DFT results

| Formula | System | Functional | Remark | Core-level F 1s binding-energy shift (relative to F bonded to F in gaseous F2) [eV] |
|---|---|---|---|---|
| clean Si(100)-p(2×2) with buckled dimers | F atom (bonded to Si of the surface; one of 2 alike) of reacted F2 (split into 2 × F (on Si)), θ = 0.85 nm⁻² | HSE06 ΔSCF on r2SCAN+rVV10 geometries | not checked against measurements; other products may be lower | -6.44 |